DFT results

compound; system; functional; result
Ge(111) with a monolayer of H (one on each outermost Ge atom); etch step (*Ge)GeBr3 + HF(g) + H2O(g) → *GeH + GeBr3F(g) + H2O(g) (HF breaking the last Ge-Ge back bond, with H2O as the proton's relay), periodic slab with a lateral area of 1.25 nm²; r²SCAN+rVV10; "dipole change Δμ per cell along the outward surface normal (TS minus starting surface) -0.01 e Å; net charge on the reacting F atom at the transition state from Hirshfeld population analysis -0.23 e; net charge on the reacting O atom at the transition state from Hirshfeld population analysis -0.14 e; outward surface dipole change per cell from before to after the step, with any gas-phase product removed 0.41 e Å"
α-quartz SiO₂(0001) with a geminal silanol density of 9.7 nm⁻²; etch step (*O)2SiF2 + HF(g) + MeOH(g) → (*O)SiF3 + *OH + CH3OH(g) (HF breaking the Si-O back bond, with MeOH as the proton's relay), periodic slab with a lateral area of 1.44 nm²; r²SCAN+rVV10; outward surface dipole change per cell from before to after the step, with any gas-phase product removed 0.01 e Å